With transition-state theory on r2SCAN+rVV10, we obtain for MoO2Cl2 adsorbed on a full inhibitor layer of acetylacetone (enol) (bound by Hacac + OH* → C5H7O2* + H2O; 0.7 per nm²) on amorphous SiO2 with a methylated surface, used as a model of SiOCH, having 2.8 Si-CH3 and 1.4 OH per square nanometer (1.45 nm² cell, gas at 10 Pa) (remark: not checked against measurements; one patch of a glass that a learned potential made; the slab may have a lower form; with estimated vibrations) a log10 of the equilibrium fractional coverage by the intact molecule at 400 °C, ignoring reactions of -9.8.
Calculations on WF6 adsorbed on a full inhibitor layer of acetic acid (bound by AcOH + NH2* → C2H3O2* + NH3; 4.3 per nm²) on a-Si3N4 slab terminated by NH2 (4.3 nm⁻²) and NH (4.3 nm⁻²) (1.16 nm² cell, gas at 10 Pa) with transition-state theory on optB88-vdW//r2SCAN+rVV10 (remark: not checked against measurements; one patch of a glass that a learned potential made; the slab has a lower form; with estimated vibrations) yield a log10 of the equilibrium fractional coverage by the intact molecule at 400 °C, ignoring reactions of -8.3.
With transition-state theory on r2SCAN+rVV10, we obtain for WCl5 adsorbed on a full inhibitor layer of butanethiol (bound by BuSH → C4H9* + S* + ½ H2; 2.7 per nm²), less one molecule per cell, on bare tungsten(110) (1.48 nm² cell, gas at 10 Pa) (remark: not checked against measurements; with estimated vibrations) a log10 of the equilibrium fractional coverage by the intact molecule at 400 °C, ignoring reactions of 0.0.